{"formula": "AlN (aluminium nitride)", "case": "defect pair of a N vacancy and O at the N position, charge +1, spin 1/2, about Cs symmetry, nucleus: Al with 3 N at 1.87 to 1.90 Å, 3.1 Å from the atom with the most spin, mean of 2 alike", "xc": "DD-PBE0 on HSE06 geometries", "²⁷Al nuclear quadrupole coupling constant (NQCC) [MHz]": 9.49, "∫(ρ↑ − ρ↓) dV over the atom's Voronoi cell [electrons]": 0.143}
{"formula": "α-aluminum(III) oxide", "sg": "R-3c", "case": "Ge at the Al position, charge 0, spin 1/2, about C3 symmetry, nucleus: Al with 6 O at 1.86 to 1.97 Å, 2.75 Å from the atom with the most spin", "xc": "PBEsol on HSE06 geometries", "remark": "this charge is never the stable one", "²⁷Al nuclear quadrupole coupling constant (NQCC) [MHz]": 2.24, "∫(ρ↑ − ρ↓) dV over the atom's Voronoi cell [electrons]": -0.001}